formula & system & theory & remark & result \\
\hline
interstitial H near the interface of Hf0.5Zr0.5O2/SiO2 on Si(001) & 4.8 Å into the amorphous Hf0.5Zr0.5O2 from interface 2, the first interface of SiO2 with Hf0.5Zr0.5O2, bonded to 1 O at charge +1, bonded to 1 Hf + 2 Zr at charge -1, Fermi level at the VBM of Si, against H2 molecules & DFT-HSE06 & one site in one model; the H stays a proton, with its electrons on the stack's own atoms; not checked against measurements & E$_{form}$(q = 0) 1.49 eV \\
Cl on O's site in amorphous In-Ga-Zn oxide (In:Ga:Zn = 1:1:4) & at an O site originally bonded to Ga at 1.85 Å, Ga at 1.85 Å, Zn at 1.92 Å, Fermi level at the conduction band minimum, against ½Cl2 and ½O2 & DFT-HSE06 & a learned potential made the glass; not checked against measurements; one site in one model; includes a lasting rearrangement of the glass & E$_{form}$, charge state -1 3.82 eV \\
Ir(CCHCHCHCH)(CO)$_{2}$ (with cyclic CCHCHCHCH) adsorbed on the Ir(111) slab & - & r2SCAN+rVV10//rev-vdW-DF2 & the same calculation in rev-vdW-DF2 missed its lab check & reaction energy to form it from solid iridium and gaseous CH$_{4}$, H$_{2}$O and H$_{2}$ 7.72 eV \\
F-doped amorphous In-Ga-O (one F_O, In:Ga = 2:1) & O site with Ga–O = 1.90 Å and In–O = 2.14, 2.20, 2.43 Å before defect formation, E$_{F}$ = E$_{CBM}$, chemical potentials from ½F$_{2}$ and ½O$_{2}$ & DFT-HSE06 & a learned potential made the glass; not checked against measurements; one site in one model & E$_{form}$, charge state +1 -1.27 eV \\
CH2CHCH adsorbed on Al/Ni-terminated NiAl(110) & - & optB88-vdW//rev-vdW-DF2 & the same calculation in rev-vdW-DF2 missed its lab check & formation energy referenced to gas-phase CH$_{4}$ and H$_{2}$ 3.39 eV \\
Cl_O in amorphous In-Ga-Zn-O (In:Ga:Zn = 1:4:1) & O site, d(O–Ga) = 1.83, 1.87 Å and d(O–In) = 2.25 Å in the pristine structure, E$_{F}$ = E$_{CBM}$, chemical potentials from ½Cl$_{2}$ and ½O$_{2}$ & HSE06 (relaxed in HSE06) & a learned potential made the glass; not checked against measurements; one site in one model & E$_{form}$, charge state +1 2.13 eV; E$_{form}$, charge state -1 3.11 eV \\
Ru(cyclo[C(CHCH3)CHCHCHCH])(EtCp) adsorbed on Ru(0001) & - & optB88-vdW//rev-vdW-DF2 & the same calculation in rev-vdW-DF2 missed its lab check & formation energy relative to Ru(s), CH$_{4}$(g) and H$_{2}$(g) 11.36 eV \\
adsorbed CH$_{3}$N(C)CHCN(C)CH$_{3}$ on Co(0001) & - & optB88-vdW//rev-vdW-DF2 & the same calculation in rev-vdW-DF2 missed its lab check & formation energy referenced to gas-phase CH$_{4}$, NH$_{3}$ and H$_{2}$ 7.26 eV \\
interstitial H near the interface of amorphous HfO2 on amorphous SiO2 & 4.0 Å into the amorphous SiO2 from interface 2, bonded to 1 O at charge +1, bonded to 1 Si at charge -1, Fermi level at the VBM of amorphous HfO2, against H2 molecules & DFT-HSE06 & one site in one model; not checked against measurements & E$_{form}$(q = 0) 2.27 eV \\
F-doped amorphous In-Zn-O (one F_O, In:Zn = 5:1) & O site whose first shell was In at 2.08, 2.13, 2.17 and 2.27 Å, electron chemical potential at the CBM, atomic chemical potentials set by ½F$_{2}$ and ½O$_{2}$ & HSE06 (relaxed in HSE06) & a learned potential made the glass; not checked against measurements; one site in one model; includes a lasting rearrangement of the glass & E$_{form}$, charge state +1 -1.47 eV \\
interstitial O in amorphous In-Ga-Zn-O with an In:Ga:Zn atomic ratio of 2:1:3 & at a site where it rests at charge 0 as a peroxide ion, with O bonded to In at 2.15 Å, In at 2.27 Å, and O bonded to Zn at 1.93 Å, Zn at 2.07 Å, Fermi level at the conduction band minimum, against ½O2 & DFT-HSE06 & a learned potential made the glass; not checked against measurements, and a related check on crystals missed; one site in one model & E$_{form}$, charge state 0 0.64 eV; E$_{form}$, charge state -2 -0.43 eV \\
AlCpI adsorbed on Al/Co-terminated CoAl(110) & - & rev-vdW-DF2 & this method missed its lab check & reaction energy to form it from solid aluminum and gaseous CH$_{4}$, HI and H$_{2}$ 1.85 eV \\
atomic Ni adsorbed on Ni(111) & - & r2SCAN+rVV10//rev-vdW-DF2 & the same calculation in rev-vdW-DF2 missed its lab check & formation energy referenced to solid Ni 1.26 eV \\
single-atom C adsorbate on the mixed Ni+Si termination of NiSi(111) & - & r2SCAN+rVV10//rev-vdW-DF2 & the same calculation in rev-vdW-DF2 missed its lab check; the surface itself rearranges & formation energy referenced to gas-phase CH$_{4}$ and H$_{2}$ 1.93 eV \\
interstitial molecular O$_{2}$ in amorphous In$_{2}$O$_{3}$ & E$_{F}$ at the conduction band minimum, O$_{2}$ gas reservoir, average for sites adjoining voids & HSE06 (relaxed in HSE06) & a learned potential made the glass; not checked against measurements, and a related check on crystals missed; without dispersion & E$_{form}$, charge state 0 1.20 eV; E$_{form}$, charge state -1 0.81 eV; E$_{form}$, charge state -2 0.67 eV \\
Ta(HI)NI2 adsorbed on N-terminated ε-TaN(10-11) & - & optB88-vdW//rev-vdW-DF2 & the same calculation in rev-vdW-DF2 missed its lab check; some starts fell apart, so it may be short-lived & reaction energy to form it from solid tantalum and gaseous HI, NH$_{3}$ and H$_{2}$ -6.40 eV \\